## β-Si₃N₄(0001) (OH: 6.0 nm⁻², NH: 6.0 nm⁻²), etch step (*N)2(*NH)Si(OH) + HF(g) + H2O(g) → (*N)(*NH)SiF(OH) + *NH + H2O(g) (HF breaking the Si-N back bond (to *N), with H2O as the proton's relay), 1.50 nm² cell
HSE06-D3(BJ)//r2SCAN+rVV10 results
remark: not checked against measurements; the surface is metastable, as it has a lower form
energy of co-adsorption of both molecules prior to reaction (exothermic negative): -1.17 eV
ΣE(isolated products) − ΣE(isolated reactants): 0.06 eV
net energy change from separated reactants to separated products at the best site located: -0.16 eV
relative energy of the adsorbed product state (separated reactants = 0): -0.44 eV

## α-SiO₂ (cristobalite) (101) functionalized with 4.9 NH₂ groups per nm², etch step (*O)2SiF2 + HF(g) + H2O(g) → (*O)SiF3 + *OH + H2O(g) (HF breaking the Si-O back bond, with H2O as the proton's relay; once the site has reacted with 1 HF), 1.63 nm² cell
r2SCAN+rVV10 results
remark: not checked against measurements; the surface is metastable, as it has a lower form
energy of co-adsorption of both molecules prior to reaction (exothermic negative): -1.34 eV
ΣE(isolated products) − ΣE(isolated reactants): -0.32 eV
net energy change from separated reactants to separated products at the best site located: -0.50 eV
relative energy of the adsorbed product state (separated reactants = 0): -1.01 eV

## GaN(101̄0) surface passivated with one fluorine atom on every top-layer gallium and one hydrogen atom on every top-layer nitrogen, etch step *GaF + *NH + HF(g) + H2O(g) → *GaF-F + *NH-H + H2O(g) (HF splitting its H-F bond over GaF and NH, with H2O as the proton's relay), 0.99 nm² cell
RPBE//r2SCAN+rVV10 results
remark: not checked against measurements
energy of co-adsorption of both molecules prior to reaction (exothermic negative): -0.64 eV
ΣE(isolated products) − ΣE(isolated reactants): 1.41 eV
relative energy of the adsorbed product state (separated reactants = 0): 1.30 eV
E_des of the gaseous product: 0.11 eV

## Ge(111) with a monolayer of H (one on each outermost Ge atom), etch step (*Ge)GeHF2 + HF(g) + H2O(g) → *GeH + GeHF3(g) + H2O(g) (HF breaking the last Ge-Ge back bond, with H2O as the proton's relay), 1.25 nm² cell
rev-vdW-DF2//r2SCAN+rVV10 results
remark: not checked against measurements
energy of co-adsorption of both molecules prior to reaction (exothermic negative): -0.89 eV
ΣE(isolated products) − ΣE(isolated reactants): 0.15 eV
relative energy of the adsorbed product state (separated reactants = 0): -0.20 eV
ΔE_des for removal of both gas-phase products: 0.36 eV